Computed values

We ran r2SCAN+rVV10//rev-vdW-DF2 on the CHOH–MoSi2(110) adsorption system (tetragonal substrate, molybdenum/silicon surface termination) (remark: the same calculation in rev-vdW-DF2 missed its lab check) and found that its reaction energy to form it from the gases CH4, H2O and H2 is 1.53 eV.
When an O atom (bonded to 1 In, 1 Ga and 1 Zn; 2.41 Å from the defect) at an O vacancy with one H 3.7 Å away (charge -1; as H on metal; the missing O was bonded to 1 In and 2 Zn; the metals nearest to the vacant site are In at 1.7 Å, Zn at 1.8 Å, Zn at 1.9 Å, Zn at 2.5 Å and Zn at 3.2 Å) in amorphous InGaZnO4 of low density (5.24 g/cm³) is calculated with HSE06 on r2SCAN geometries (remark: such values missed their lab check; a learned potential made the glass; metals trap two of the electrons, and in HSE06 such forms are almost never as stable as charge +1), the ¹⁷O C_Q is 5.03 MHz.
We ran r2SCAN+rVV10//rev-vdW-DF2 on the dissociation of adsorbed NH3 into adsorbed NH2 and H on CH2CHCH2-precovered Ru(0001) (2.9 CH2CHCH2 per nm²) (1.02 nm² of surface per periodic cell) (remark: not checked against measurements) and found that its ΔE_r (each adsorbed species calculated separately) is -0.62 eV.
When the reaction MoH2Cp2* → MoH2(cyclo[CCHCHCHCH])(Cp)* + H* on Mo(110) precovered with 4.6 H per nm² (1.75 nm² of surface per periodic cell) is calculated with harmonic transition-state theory on optB88-vdW//rev-vdW-DF2 (remark: the same calculation in rev-vdW-DF2 missed its lab check on clean surfaces' barriers; an adsorbate's ring lies on the surface, and has nearly left its metal; may be too fast, as any rise to the separated fragments isn't counted), the log10 of the forward rate constant in s⁻¹ at 200 °C is 4.1, the log10 of the forward rate constant in s⁻¹ at 300 °C is 5.7 and the log10 of the forward rate constant in s⁻¹ at 400 °C is 6.8.
When an Al atom (in C2H6Al; bonded to 2 C, and to 2 O of the surface) of the adsorbed product of the step O-H* + AlMe3 → O-AlMe2* + CH4 on amorphous Al2O3 with 7.2 OH per nm² (coverage 0.90 per nm²) is calculated with r2SCAN on r2SCAN+rVV10 geometries (remark: one small patch, and a learned potential made the glass; the surface is metastable, as it has a lower form; the product may have lower forms), the ground-state partial charge on Al from Bader analysis is 2.36 e, the net Bader charge of the core-ionized aluminum atom, core-hole charge included is 2.58 e and the core-hole-induced increase in the adsorbate's Bader electron count (overestimates CT) is 0.26.
When a H_i-F_O pair in ordered Hf0.5Zr0.5O2 [Pc] (at an O site coordinated by 1 Hf and 2 Zr (mean distance 2.11 Å), magnetic moment 0 μB in charge state +2 and 1 μB in charge state +1) is calculated with HSE06 (remark: one charge is never the lowest (negative U); the pair isn't bound at some charges; the host also self-traps holes; such energies were too low in their lab check), the E_em for hole capture at q = +1 (vertical, if radiative) is 4.05 eV.
When Ni_6 cluster on clean Si-Co-Si-trilayer-terminated CoSi2(111) (most favorable stacked or standing-up configuration) is calculated with r2SCAN+rVV10, the min. d(Ni–Ni), intracluster is 2.27 Å, the minimum distance to surface Si atoms is 2.22 Å, the cluster net charge from Bader analysis is -1.15 e, the Σm_Hirshfeld over the cluster atoms (spin only) is 2.7 Bohr magnetons and the cluster adhesion energy referenced to the unrelaxed gas-phase cluster in its supported shape (positive means bound) is 16.60 eV.
We ran PBE0-D3(BJ)/SMD//B3LYP-D4 on the Si(SiH3)(OH)2-H cluster (silicon model) with its Si-H bond oxidized by H2O2 and HCl in aqueous solution (3 additional explicit solvent waters, etchant standard state 1 mol/L, etchant pieces together from the start, non-lowest alternative, single-step oxidation) (remark: this method missed its lab check) and found that its maximum Gibbs energy rise from the reactants or any minimum to a later transition state at 25 °C is 95.2 kJ/mol.
We ran harmonic transition-state theory on RPBE//rev-vdW-DF2 on the reaction Ru(acac)2(CO)2* → Ru(acac)(CO)2* + acac* on Al/Ru-terminated RuAl(110) (acac: acetylacetonate) (remark: DFT didn't follow the whole path) and found that its log10 of the reverse rate coefficient in s⁻¹ per surface site at 300 °C, for unit coverages of the reacting species is -4.4 and its log10 of the reactive sticking coefficient at 300 °C is -15.3.
When the recoil ejection of Si(OH) from the surface of a-SiO2 (free OH areal density 1.4 nm⁻²) (COM kick to Si(OH) along the outward normal, 3 Si-O bonds to slab, group's Si at depth 1.05 Å from topmost atom, A_cell = 1.45 nm², T = 0 K) is calculated with RPBE on r2SCAN geometries (remark: not checked against measurements; a learned potential made the glass), the frozen-geometry removal energy E_rem of neutral Si(OH) is 13.76 eV.
When SiMe2(NMe2)2 adsorbed on bare GaAs(110) (non-dissociative adsorption, θ = 0.74 nm⁻²) is calculated with r2SCAN+rVV10, the E_def(surface) is 0.46 eV, the ΔE_def of the adsorbate is 0.40 eV, the interaction energy of the deformed adsorbate and surface is -1.97 eV and the E_ads,nl (nonlocal dispersion part of the adsorption energy) is -0.57 eV.
We ran binary-encounter-Bethe (BEB) theory on Hartree-Fock orbitals with an ωB97M-V threshold on gaseous EtPO3H2 (name: ethylphosphonic acid) (remark: this method missed its lab check) and found that its total electron-impact ionization cross section at the peak is 12.2 Å².